Simulation summary

## TiVGe2Si2 in C2, No. 5
r2SCAN results
λ_e-ph: 0.221
conduction-electron mean free path at 300 K: 12.62 nm

## orthorhombic NiSi in Pnma, No. 62, +2.25% uniaxial strain along [010], other dimensions held
r2SCAN results
λ_e-ph: 0.211
conduction-electron mean free path at 300 K: 15.14 nm

## Zr4CN3 in Amm2, No. 38, on the lattice of Nb4CN3
r2SCAN results
λ_e-ph: 0.838
conduction-electron mean free path at 300 K: 2.744 nm

## TiV2Au in F-43m, No. 216, on the lattice of TiV2Ir
r2SCAN results
λ_e-ph: 0.519
conduction-electron mean free path at 300 K: 2.318 nm

## Mg2Sc6NO in Fm-3m
r2SCAN results
remark: doubtful
λ_e-ph: 0.116
conduction-electron mean free path at 300 K: 12.11 nm

## Al4N2PSb in Pm, No. 6, +0.5% uniaxial strain along [001]
PBEsol results
remark: doubtful
λ_e-ph: 1.131
conduction-electron mean free path at 300 K: 7.064 nm

## NiAs-type TiAs, +1.5% shear strain between [11-20] and [1-100]
r2SCAN results
λ_e-ph: 0.338
conduction-electron mean free path at 300 K: 4.048 nm

## W7Ir in Pm-3, No. 200
r2SCAN results
λ_e-ph: 0.743
conduction-electron mean free path at 300 K: 3.430 nm

## NbHfTaC3 in Imm2, No. 44, on the lattice of VHfTaC3
r2SCAN results
λ_e-ph: 0.580
conduction-electron mean free path at 300 K: 6.489 nm

## Ti6C3N2 in C2/m
r2SCAN results
λ_e-ph: 0.303
conduction-electron mean free path at 300 K: 7.974 nm

## ReGe in P213, No. 198
PBEsol results
λ_e-ph: 0.673
conduction-electron mean free path at 300 K: 2.030 nm

## face-centered cubic Pt
r2SCAN results
λ_e-ph: 0.681
conduction-electron mean free path at 300 K: 5.095 nm
experimental value: electron–phonon coupling constant = 0.6 (empirical, from tunnelling, Tc and specific heat)

## YAlC in Cmcm, No. 63
r2SCAN results
λ_e-ph: 0.177
conduction-electron mean free path at 300 K: 20.26 nm

## Ta2NbW5 in Pmm2, No. 25
r2SCAN results
λ_e-ph: 0.569
conduction-electron mean free path at 300 K: 3.495 nm

## Hf3CN2 in Immm, on the lattice of Ti3CN2
r2SCAN results
λ_e-ph: 0.432
conduction-electron mean free path at 300 K: 13.50 nm

## TiAl7 in P2/m, No. 10
r2SCAN results
λ_e-ph: 0.412
conduction-electron mean free path at 300 K: 9.951 nm

## Ta3W in P2/m, No. 10
PBEsol results
λ_e-ph: 0.613
conduction-electron mean free path at 300 K: 5.682 nm

## Ca2Ga3Ge in Cm, No. 8
r2SCAN results
λ_e-ph: 0.693
conduction-electron mean free path at 300 K: 3.853 nm

## K2TiTaO6 in Fm-3m, No. 225
r2SCAN results
λ_e-ph: 0.212
conduction-electron mean free path at 300 K: 4.241 nm

## TiHfSi2 in Pmc21, No. 26
r2SCAN results
λ_e-ph: 0.137
conduction-electron mean free path at 300 K: 15.55 nm

## TaCo in Cmcm, No. 63
r2SCAN results
λ_e-ph: 0.167
conduction-electron mean free path at 300 K: 13.85 nm

## PtZn2Al in Pmmn, No. 59
r2SCAN results
λ_e-ph: 0.401
conduction-electron mean free path at 300 K: 10.90 nm

## ZrMoN in P4/nmm, No. 129, +1% uniaxial strain along [110], other dimensions held
r2SCAN results
λ_e-ph: 0.510
conduction-electron mean free path at 300 K: 6.917 nm

## Hf2ZrNi in P4/mmm
PBEsol results
remark: doubtful
λ_e-ph: 0.538

## CaLaPdZn in F-43m, No. 216, on the lattice of CaLaPdAu
r2SCAN results
λ_e-ph: 0.557
conduction-electron mean free path at 300 K: 4.373 nm

## TiSiTa2C4 in P2/m, No. 10, on the lattice of TiAlTa2C4
r2SCAN results
λ_e-ph: 0.757
conduction-electron mean free path at 300 K: 3.730 nm

## TiAg2In in Fm-3m
r2SCAN results
λ_e-ph: 0.336
conduction-electron mean free path at 300 K: 5.166 nm

## TaWMo2N4 in Amm2, No. 38
r2SCAN results
λ_e-ph: 1.181
conduction-electron mean free path at 300 K: 2.683 nm

## Cu in Fm-3m, -1% uniaxial strain along [110]
PBEsol results
λ_e-ph: 0.119
conduction-electron mean free path at 300 K: 41.16 nm
experimental value: unstrained Cu (Fm-3m): electron–phonon coupling constant = 0.13 (average over Fermi surface)

## PdCu4In in F-43m, No. 216
r2SCAN results
λ_e-ph: 0.353
conduction-electron mean free path at 300 K: 10.25 nm

## VWIrPt in Pmmm, No. 47, on the lattice of VWIrNi
PBEsol results
λ_e-ph: 0.298
conduction-electron mean free path at 300 K: 12.27 nm

## Ru7Rh in Fm-3m, No. 225
r2SCAN results
λ_e-ph: 0.749
conduction-electron mean free path at 300 K: 5.589 nm